W2MoSi6 (space group C222), neutral missing silicon atom (next to 3 Mo, 5 Si and 2 W), 36-atom supercell, elemental reference states by MACE-MPA-0 (machine-learned potential) -> defect formation enthalpy ΔHf 1.1 eV
SnPtS4 (space group P2/m), neutral interstitial sulfur, 24-atom supercell, elemental reference states by PBE+D3(BJ) -> defect formation enthalpy ΔHf 1.9 eV
Ni3S4 (space group I41/amd), neutral missing nickel atom (4-fold site), sulfur-rich, 28 atoms/cell by PBEsol -> defect formation enthalpy ΔHf 0.4 eV
BiSbTe3, neutral Bi-on-Sb antisite in a sheet, 20-atom cell, from the pure elements by r2SCAN+rVV10 (remark: doubtful: it includes the strain energy of another functional's geometry) -> defect formation enthalpy ΔHf -0.3 eV
ZnV2O6 (space group C2), neutral antisite vanadium on the zinc sublattice, 36-atom supercell, elemental reference states by AM05 (remark: doubtful: it includes the strain energy of another functional's geometry) -> defect formation enthalpy ΔHf -1.8 eV
AlB2-type NbB2 (space group P6/mmm), neutral N interstitial, 24-atom cell, Nb-rich by PBEsol -> defect formation enthalpy ΔHf 4.4 eV
ScAu3 (space group P63/mmc), neutral missing gold atom, gold-rich, 24 atoms/cell by PBE -> defect formation enthalpy ΔHf 1.0 eV
NbMo2 (space group P-3m1), neutral antisite molybdenum on the niobium sublattice, molybdenum-rich, 27 atoms/cell by SevenNet-0 (machine-learned potential) -> defect formation enthalpy ΔHf -0.1 eV
Ti4HgPbC2 (space group P-6m2), neutral interstitial titanium, 32-atom supercell, elemental reference states by MACE-MPA-0 (machine-learned potential) -> defect formation enthalpy ΔHf 3.7 eV
ordered Hf0.25Zr0.75O2 (space group I-42m), neutral missing oxygen atom (next to 1 Hf and 1 Zr), 24-atom supercell, elemental reference states by MACE-MPA-0 (machine-learned potential) -> defect formation enthalpy ΔHf 5.8 eV
Ta3Al5 (space group P4/mmm), neutral missing aluminum atom (next to 8 Al and 4 Ta), tantalum-rich, 32 atoms/cell by LDA (remark: doubtful: it includes the strain energy of another functional's geometry) -> defect formation enthalpy ΔHf 1.3 eV
WAlBi (space group I4mm), neutral antisite bismuth on the tungsten sublattice, 27-atom supercell, elemental reference states by PET-OMat-S (machine-learned potential) -> defect formation enthalpy ΔHf 2.1 eV
ordered W0.4Mo0.6 (space group C2/m), neutral missing molybdenum atom (site 2 of 2), tungsten-rich, 25 atoms/cell by r2SCAN (remark: doubtful: it includes the strain energy of another functional's geometry) -> defect formation enthalpy ΔHf 3.2 eV
ordered In0.8Al0.2As (space group Cm), neutral missing arsenic atom (site 1 of 5), 30-atom supercell, elemental reference states by PET-OMat-S (machine-learned potential) -> defect formation enthalpy ΔHf 2.5 eV
Mg2SnSiN4 (space group I-4), neutral Mg vacancy (site 1 of 2), 32-atom cell, from the pure elements by PET-OMat-S+D3(BJ) (machine-learned potential) -> defect formation enthalpy ΔHf 5.9 eV
BeO (space group P42/mnm), neutral missing beryllium atom, beryllium-rich, 32 atoms/cell by PBEsol+D3(BJ) (remark: doubtful: it includes the strain energy of another functional's geometry) -> defect formation enthalpy ΔHf 9.2 eV